Simulation summary

* gas-phase DEA channel H₃PO₄ + e⁻ → PO(OH)₂ + OH⁻, parent molecule: phosphoric acid: PBE0-D3(BJ)//ωB97X-D3(BJ) (remark: not checked against measurements) Eth (thermochemical, 0 K) 3.40 eV
* ion-pair production in the gas phase (e + Si(NH₂)₄ → Si(NH₂)₃⁺ + NH₂⁻ + e): CCSD(T)//ωB97X-D3(BJ) (remark: not checked against measurements) Eth (thermochemical, 0 K) 9.51 eV
* dissociative electron capture by gaseous OsOCl to give OsCl + O⁻: r2SCAN-D4//ωB97X-D3(BJ) (remark: not checked against measurements) Eth (thermochemical, 0 K) 4.81 eV
* the gas-phase dissociative ionization e⁻ + CH2FCH2F → CH2FCHF⁺ + H + 2 e⁻, parent molecule: 1,2-difluoroethane: PBE0-D3(BJ)//ωB97X-D3(BJ) Eth (thermochemical, 0 K) 12.54 eV
* dissociative ionization of gaseous TaF₂(OH) into TaF(OH) + F⁺ + 2 e⁻ by electron impact: r2SCAN-D4//ωB97X-D3(BJ) (remark: not checked against measurements; a ground state's spin is unsure) Eth (thermochemical, 0 K) 24.04 eV
* the gas-phase dissociative ionization e⁻ + Me2CO → CH3CO⁺ + CH3 + 2 e⁻, parent molecule: acetone: r2SCAN-D4//ωB97X-D3(BJ) Eth (thermochemical, 0 K) 10.36 eV
* gas-phase dissociative ionization e⁻ + AuMe(NH3) → AuMe⁺ + NH3 + 2 e⁻: B2GP-PLYP-D3(BJ)//ωB97X-D3(BJ) (remark: not checked against measurements) Eth (thermochemical, 0 K) 10.72 eV
* YI₂⁻ formation through loss of neutral OH in DEA to gaseous YI₂(OH): ωB97M-V//ωB97X-D3(BJ) (remark: not checked against measurements) Eth (thermochemical, 0 K) 3.84 eV